DFT results

[r²SCAN] monoclinic AgAu2TeSe3I in Cm, -1.5% axial strain in the [001] direction: elastic strain energy = 0.136 meV atom⁻¹, uniaxial normal stress (compression negative) = -0.094 GPa